Calculated properties

At the DFT-r2SCAN level, tetragonal HoNi4Zn8 (space group I4/mmm, tetragonal) shows a shear modulus μ of 53 GPa and a Young modulus of 140 GPa. At the DFT-r2SCAN level, hexagonal La12Ni23Rh36Cu (space group P-6m2, hexagonal) shows a shear modulus μ of 72 GPa and a Young modulus of 191 GPa. At the r²SCAN+rVV10 level, Mg2P2Se6 (space group C2/m) shows a shear modulus μ of 17 GPa and a Young modulus of 43 GPa. At the DFT-r2SCAN level, CuGeAs2 (space group I-42d) shows a shear modulus μ of 20 GPa and a Young modulus of 54 GPa. According to DFT-r2SCAN, HfZr2C2 (space group C2/c) has a shear modulus μ of 116 GPa and a Young modulus of 284 GPa. According to DFT-PBEsol, orthorhombic Ta5B6 (space group Cmmm, orthorhombic) has a shear modulus μ of 228 GPa and a Young modulus of 548 GPa. According to r²SCAN+rVV10, rhombohedral InSiTe3 (space group R-3, rhombohedral) has a shear modulus μ of 15 GPa and a Young modulus of 39 GPa. According to DFT-r2SCAN, trigonal Al35NbN36 (space group P3m1, trigonal) has a shear modulus μ of 126 GPa and a Young modulus of 314 GPa.